A Zn atom (bonded to 5 O; 3.80 Å from the defect) at interstitial H (charge -1; as H on metal; nearest metals Zn at 1.6 Å, Zn at 2.0 Å, Zn at 2.4 Å, Ga at 2.5 Å and Ga at 2.9 Å) in amorphous Ga-Zn oxide (Ga:Zn = 1:2) was studied in r²SCAN (remark: not checked against measurements; a learned potential made the glass; usually not the lowest form at this charge; includes a lasting rearrangement of the glass; without the cell's charged background, about 0.2 eV higher per unit of positive charge; with the core hole its sign may differ), where its initial-state Zn 1s core-level binding energy shift relative to the Zn average in the defect-free film equals -0.40 eV and its change in the atom's initial-state Zn 1s binding energy on introducing the defect equals -0.23 eV.